DFT results

We ran r²SCAN on a nitrogen–tantalum defect pair (N$_\text{O}$–Ta$_\text{Hf}$) in monoclinic HfO$_{2}$ (4-coordinate O site, mean O–Hf bond length 2.20 Å, spin-only moments 1 μB (charge +1) and 0 μB (charge 0), charge +1 in a higher-lying local minimum) (remark: one charge is never the lowest (negative U); such energies were too low in their lab check) and found that its vertical emission energy if radiative (electron capture at charge +1) is 2.88 eV.